* TaMn₂ Laves phase: r2SCAN shear modulus G 115 GPa, E 262 GPa
* La₂PbHO (I4̄m2, tetragonal): r²SCAN+rVV10 mass density 7.61 g/cc, ΔE vs. competing phases -30 meV per atom, atomization energy per atom 5.18 eV per atom, total density of states (TDOS) at E_F 0.23 per eV per atom
* Ba₂ZnO₂Cl₂ (C2/m, monoclinic): HSEsol calculated lowest direct bandgap 5.74 eV, mass density 4.68 g/cc, ΔE vs. competing phases 38 meV per atom
* MgCoGe₂O₆ (C2/c, monoclinic): r²SCAN+U net spin moment 0.00 μ_B/atom
* Y₂AsS (R3̄m, rhombohedral): r2SCAN lowest principal value of ρ_e-ph at 300 K from r2SCAN with any correction for spin-orbit interaction 16.05 uOhm cm
* Fe₂TiO₅ (Cmcm, orthorhombic): r²SCAN+U net spin moment 0.00 μ_B/atom
* wurtzite LaN (P6₃mc, hexagonal): r²SCAN+rVV10 net spin moment 0.00 μ_B/atom
* Mg₆Au (Cmcm, orthorhombic), (221) surface plane: r2SCAN surface energy per unit area 0.85 J m⁻²
* Mg₃OsO₆ (R3̄, rhombohedral), (31̄2̄1) surface plane: r2SCAN surface energy per unit area 1.29 J m⁻²
* Ca3Al2Si3O12 (Ia-3d), start: r²SCAN: GW (G0W0@r²SCAN) calculated band gap 8.63 eV
* Cu2MgSnS4 (I-42m), temperature: 300, mass of: S, mass: 103.3: Boltzmann equation in r²SCAN, with S's mass set to 103.3 relative coherence contribution to the lattice thermal conductivity at 300 K (BTE, r2SCAN, one element's mass changed) 2.02 %, four-phonon scattering fraction for heat-carrying modes at 300 K from the Boltzmann transport equation with r2SCAN and an altered atomic mass for one element 17.3 %, phonon MFP at 50% κ_L accumulation at 300 K from the r2SCAN BTE with the atomic mass of one element modified 107.0 nm, BTE-calculated LTC along the a axis at 300 K using r2SCAN with one element assigned a different mass 5.86 W/m-K, κ_l,b (300 K, BTE, r2SCAN, mass substitution on one element) 5.86 W/m-K, κ_ph ∥ c (300 K, phonon BTE, DFT-r2SCAN, modified mass for one element) 4.76 W/m-K
* Nb₂Te₂Se (P2₁/m, monoclinic): r2SCAN ρ_ph(300 K) along the best-conducting direction (r2SCAN) 201.01 uOhm cm, resistivity ratio of the least conductive to the most conductive direction at the r2SCAN level 2.97, phonon-limited resistivity at 77 K from the Ziman formula (r2SCAN) 66.09 uOhm cm, phonon-limited temperature coefficient of resistivity α (r2SCAN, 300 K) 0.348 % per K, r2SCAN Drude scattering time τ at 300 K 4.9 fs, intraband plasma energy at the r2SCAN level 1.75 eV